crystal; system; functional; remark; ⟨ICOHP⟩ of Br–Ga bonds, added Br bound to 1 Ga [eV]; ICOBI-derived mean bond order of Br–Ga bonds formed by added Br having 1 Ga in the first coordination shell
GaN(10-10) with 2.0 × 10¹⁴ NH2 cm⁻² replaced by Br, starting from one NH2 per top Ga and one H per top N; A = 0.99 nm² per surface cell; r²SCAN+rVV10; from a provisional projection; -5.75; 0.79